When the reaction MoO2Cl2 → MoOCl2* + O* at a full inhibitor layer of trimethoxy(propyl)silane (bound by Si(nPr)(OMe)3 → SiC6H15O3* + ½ H2; 1.9 per nm²) on clean Ru(0001) (1.57 nm² cell, gas at 10 Pa) is calculated with transition-state theory on rev-vdW-DF2//r2SCAN+rVV10 (remark: not checked against measurements; from a constrained structure, not a true saddle; the adsorbed precursor is ionized, so this holds only at about one per cell; the inhibitors move aside, over an unknown barrier; the product can fall back, so it assumes a further step that takes 1 s; the top may be a constrained point on the way into the layer; with estimated vibrations), the log10(net TOF / s⁻¹) at 250 °C, without competing reactions is 4.1, the log10(net TOF / s⁻¹) at 400 °C, without competing reactions is 2.4 and the log10(net TOF / s⁻¹) at 550 °C, without competing reactions is -0.5.

We ran transition-state theory on r2SCAN+rVV10 on the reaction EtOH → C2H5O* + H* (by C-H scission; EtOH = ethanol) on clean W(110) (1.13 nm² cell, gas at 10 Pa) (remark: this method missed its lab check on sticking probabilities; assumes that the H is carried off; with estimated vibrations) and found that its log10(net TOF / s⁻¹) at 150 °C, without competing reactions is 4.6, its log10(net TOF / s⁻¹) at 250 °C, without competing reactions is 4.5, its log10(net TOF / s⁻¹) at 350 °C, without competing reactions is 4.4 and its log10(net TOF / s⁻¹) at 450 °C, without competing reactions is 4.2.

When the reaction O-H* + Mo(NMe2)4 → O-Mo(NMe2)3* + HNMe2 (Mo(NMe2)4 = tetrakis(dimethylamido)molybdenum) at a full inhibitor layer of acetylacetone (enol) (bound by Hacac + OH* → C5H7O2* + H2O; 3.6 per nm²), less one molecule per cell, on amorphous Al2O3 with 7.2 OH per nm² (1.11 nm² cell, gas at 10 Pa) is calculated with transition-state theory on optB88-vdW//r2SCAN+rVV10 (remark: not checked against measurements; one patch of a glass that a learned potential made; the slab has a lower form; with estimated vibrations), the log10(net TOF / s⁻¹) at 150 °C, without competing reactions is -19.8, the log10(net TOF / s⁻¹) at 250 °C, without competing reactions is -17.0 and the log10(net TOF / s⁻¹) at 350 °C, without competing reactions is -15.1.

When the reaction O-H* + HfCl4 → O-HfCl3* + HCl on TiN(111), with a full layer of O in the places of the next N, and H on one O in three (0.93 nm² cell, gas at 10 Pa) is calculated with transition-state theory on optB88-vdW//r2SCAN+rVV10 (remark: r2SCAN+rVV10 missed its lab check on sticking probabilities; a higher saddle may lie on the way; includes a surface proton's move; other bonds change too), the log10(net TOF / s⁻¹) at 150 °C, without competing reactions is 4.2, the log10(net TOF / s⁻¹) at 250 °C, without competing reactions is 4.1, the log10(net TOF / s⁻¹) at 350 °C, without competing reactions is 4.1 and the log10(net TOF / s⁻¹) at 450 °C, without competing reactions is 4.0.

We ran transition-state theory on r2SCAN+rVV10 on the reaction O-H* + PCl3 → O-PCl2* + HCl on amorphous SiO2 dried to 1.4 free OH per nm², with strained Si atoms exposed (1.45 nm² cell, gas at 10 Pa) (remark: this method missed its lab check on sticking probabilities; one patch of a glass that a learned potential made; the slab has a lower form; with estimated vibrations) and found that its log10(net TOF / s⁻¹) at 150 °C, without competing reactions is -10.8, its log10(net TOF / s⁻¹) at 250 °C, without competing reactions is -8.9, its log10(net TOF / s⁻¹) at 350 °C, without competing reactions is -7.5 and its log10(net TOF / s⁻¹) at 450 °C, without competing reactions is -6.5.

We ran transition-state theory on ωB97M-V//r2SCAN+rVV10 on the reaction Ru(EtCp)* + H2 → RuH* + EtCpH on amorphous Si3N4 with 4.3 NH2 and 4.3 NH per nm², carrying the product of N-H* + Ru(EtCp)2 → N-Ru(EtCp)* + EtCpH (1.16 nm² cell, gas at 10 Pa) (remark: not checked against measurements; a structure isn't fully relaxed; its edge-sharing tetrahedra may be unusually reactive; one patch of a glass that a learned potential made; the precursor's own reaction is doubtful; the product can fall back, so it assumes a further step that takes 1 s; the slab has a lower form; with estimated vibrations) and found that its log10(net TOF / s⁻¹) at 150 °C, without competing reactions is -22.3, its log10(net TOF / s⁻¹) at 250 °C, without competing reactions is -20.2, its log10(net TOF / s⁻¹) at 350 °C, without competing reactions is -17.3 and its log10(net TOF / s⁻¹) at 450 °C, without competing reactions is -13.9.

We ran transition-state theory on rev-vdW-DF2//r2SCAN+rVV10 on the reaction Ru(EtCp)2 → C14H17Ru* + H* (by C-H scission; Ru(EtCp)2 = bis(ethylcyclopentadienyl)ruthenium) at a full inhibitor layer of 2,2,6,6-tetramethyl-3,5-heptanedione (enol) (bound by Hthd → C11H19O2* + ½ H2; 1.3 per nm²) on bare Cu(111) (1.48 nm² cell, gas at 10 Pa) (remark: not checked against measurements; assumes that the H is carried off; the inhibitors move aside, over an unknown barrier; with estimated vibrations) and found that its log10(net TOF / s⁻¹) at 150 °C, without competing reactions is -10.5, its log10(net TOF / s⁻¹) at 250 °C, without competing reactions is -8.6 and its log10(net TOF / s⁻¹) at 350 °C, without competing reactions is -7.3.

When the reaction O-H* + Hf(MeCp)2Me2 → O-Hf(MeCp)2Me* + CH4 (Hf(MeCp)2Me2 = dimethylbis(methylcyclopentadienyl)hafnium) at a full inhibitor layer of aniline (bound by aniline + OH* → C6H6N* + H2O; 4.2 per nm²) on amorphous HfO2 surface with an OH density of 6.7 nm⁻² (1.19 nm² cell, gas at 10 Pa) is calculated with transition-state theory on ωB97M-V//r2SCAN+rVV10 (remark: not checked against measurements; crowded by its periodic images; from a constrained structure, not a true saddle; one patch of a glass that a learned potential made; the final products' energy is unknown; with estimated vibrations), the log10(net TOF / s⁻¹) at 150 °C, without competing reactions is -54.0, the log10(net TOF / s⁻¹) at 250 °C, without competing reactions is -44.3 and the log10(net TOF / s⁻¹) at 350 °C, without competing reactions is -37.7.

When the reaction [C5H14NSi]* + TaCl5 → Cl* + [C5H14NSi]TaCl4* at a full inhibitor layer of (dimethylamino)trimethylsilane (bound by SiMe3(NMe2) → SiC5H14N* + ½ H2; 2.0 per nm²) on clean Mo(110) (1.54 nm² cell, gas at 10 Pa) is calculated with transition-state theory on r2SCAN+rVV10 (remark: not checked against measurements; an upper limit; with estimated vibrations), the log10(net TOF / s⁻¹) at 250 °C, without competing reactions is 4.1, the log10(net TOF / s⁻¹) at 400 °C, without competing reactions is 4.0 and the log10(net TOF / s⁻¹) at 550 °C, without competing reactions is 3.8.

We ran transition-state theory on r2SCAN+rVV10 on the reaction HfI4 → HfI3* + I* on amorphous TiO2 with 4.1 OH per nm² (1.46 nm² cell, gas at 10 Pa) (remark: this method missed its lab check on sticking probabilities; one patch of a glass that a learned potential made; other bonds change too; the product can fall back, so it assumes a further step that takes 1 s; with estimated vibrations) and found that its log10(net TOF / s⁻¹) at 150 °C, without competing reactions is -6.3, its log10(net TOF / s⁻¹) at 250 °C, without competing reactions is -5.2, its log10(net TOF / s⁻¹) at 350 °C, without competing reactions is -4.5 and its log10(net TOF / s⁻¹) at 450 °C, without competing reactions is -4.2.